At the PBEsol level, B2 HfRu [#221] shows a dimensionless electron–phonon coupling λ_el-ph of 0.115 and a conduction-electron mean free path at 300 K of 47.38 nm.
According to PBEsol, Ir (remark: doubtful) has a dimensionless electron–phonon coupling λ_el-ph of 0.397. Experiment gives it an electron–phonon coupling constant of 0.34 (by McMillan's formula, from Tc and Debye temperature with mu* = 0.13).
At the r2SCAN level, LiIn [Pm-3m] (on the lattice of LiAg) shows a dimensionless electron–phonon coupling λ_el-ph of 0.320 and a conduction-electron mean free path at 300 K of 20.27 nm.
At the PBEsol level, TiP [#194] (remark: doubtful) shows a dimensionless electron–phonon coupling λ_el-ph of 0.359.
According to PBEsol, B2 CoAl has a dimensionless electron–phonon coupling λ_el-ph of 0.063 and a conduction-electron mean free path at 300 K of 64.00 nm.
According to PBEsol, CaF2-type AuGa₂ (in the unit cell of AuAl₂) has a dimensionless electron–phonon coupling λ_el-ph of 0.481 and a conduction-electron mean free path at 300 K of 12.71 nm. When unstrained AuGa2 (fluorite, Fm-3m) is measured, the electron–phonon coupling constant is 0.442 (single crystal, by McMillan's formula, from measured Tc, assuming mu* = 0.1).
According to r2SCAN, rock-salt ZrN [#225] has a dimensionless electron–phonon coupling λ_el-ph of 0.854 and a conduction-electron mean free path at 300 K of 4.726 nm. Experiment gives it an electron–phonon coupling constant of 0.67.
At the PBEsol level, NaCl-type ScP (remark: doubtful) shows a dimensionless electron–phonon coupling λ_el-ph of 0.118.
At the PBEsol level, Au3Cu [Pm-3m] shows a dimensionless electron–phonon coupling λ_el-ph of 0.184 and a conduction-electron mean free path at 300 K of 27.04 nm.
According to r2SCAN, RuCu₂Al [#216] has a dimensionless electron–phonon coupling λ_el-ph of 0.161 and a conduction-electron mean free path at 300 K of 16.77 nm.
At the PBEsol level, Pt (P = 20 GPa) shows a dimensionless electron–phonon coupling λ_el-ph of 0.453 and a conduction-electron mean free path at 300 K of 7.564 nm. Experiment gives Pt (Fm-3m) at ambient pressure an electron–phonon coupling constant of 0.6 (empirical, from tunnelling, Tc and specific heat).
At the PBEsol level, AlWC2 [P-6m2] (remark: doubtful) shows a dimensionless electron–phonon coupling λ_el-ph of 0.331.
According to r2SCAN, Ti₃Pt [#223] has a dimensionless electron–phonon coupling λ_el-ph of 0.788 and a conduction-electron mean free path at 300 K of 1.521 nm.
According to PBEsol, HfC [Fm-3m] (on the lattice of TaC) has a dimensionless electron–phonon coupling λ_el-ph of 0.137 and a conduction-electron mean free path at 300 K of 36.50 nm.
At the PBEsol level, bcc K (-2.4% (110) biaxial strain, out-of-plane dimension fixed) shows a dimensionless electron–phonon coupling λ_el-ph of 0.104 and a conduction-electron mean free path at 300 K of 47.69 nm. As measured, unstrained K (Im-3m) has an electron–phonon coupling constant of 0.13 (recommended thermodynamic lambda).
At the r2SCAN level, B2 RhAl [#221] shows a dimensionless electron–phonon coupling λ_el-ph of 0.116 and a conduction-electron mean free path at 300 K of 59.83 nm.
According to PBEsol, CrB-type CaSi [#63] (P = 6 GPa) has a dimensionless electron–phonon coupling λ_el-ph of 0.240 and a conduction-electron mean free path at 300 K of 9.102 nm.
At the r2SCAN level, LuRh3B [Pm-3m] shows a dimensionless electron–phonon coupling λ_el-ph of 0.274 and a conduction-electron mean free path at 300 K of 6.377 nm.
According to r2SCAN, Ti₃AlB [#221] has a dimensionless electron–phonon coupling λ_el-ph of 0.362 and a conduction-electron mean free path at 300 K of 3.602 nm.
According to PBEsol, Ta₂Si [#140] (P = 16 GPa) (remark: doubtful: the k-mesh, or the interpolation on it, may be too coarse) has a dimensionless electron–phonon coupling λ_el-ph of 0.345.
At the r2SCAN level, NbMoN₂ [#25] shows a dimensionless electron–phonon coupling λ_el-ph of 0.552 and a conduction-electron mean free path at 300 K of 5.807 nm.
At the PBEsol level, SbAl [#59] shows a dimensionless electron–phonon coupling λ_el-ph of 1.259 and a conduction-electron mean free path at 300 K of 3.643 nm.
At the PBEsol level, Cu (P = 8 GPa) shows a dimensionless electron–phonon coupling λ_el-ph of 0.108 and a conduction-electron mean free path at 300 K of 44.27 nm. Experiment gives Cu (Fm-3m) at ambient pressure an electron–phonon coupling constant of 0.08 (femtosecond pump-probe reflectivity).
According to PBEsol, B2 RuAl [#221] (P = 10 GPa) has a dimensionless electron–phonon coupling λ_el-ph of 0.348 and a conduction-electron mean free path at 300 K of 9.896 nm.